scandium zinc tin oxide (Sc₂ZnSnO₆) in P6̄m2, #187; PBEsol0; calculated minimum vertical band gap 2.506 eV
Ga3ScB2N6 in P3m1; PET-OMAD-S (machine-learned potential) (remark: doubtful: it includes the strain energy of another functional's geometry); ΔH_f -0.14 eV/atom